At the r2SCAN level, YHf4N6 (space group Cmcm, No. 63) shows a net spin moment of 0.00 μ_B/atom. According to r2SCAN0, Mg7Sc16SbO32 (space group P-43m, No. 215) has a crystal density of 3.77 g/cc and an energy relative to the most stable decomposition products of 133 meV atom⁻¹. According to r2SCAN, Y3CuO6 (space group P-1, No. 2) has a theoretical Eg^dir of 1.32 eV and a theoretical band gap including spin-orbit coupling of 1.13 eV. According to r2SCAN, YCu6Ga6 (space group Immm, No. 71) has a formation energy per atom of -0.30 eV per atom.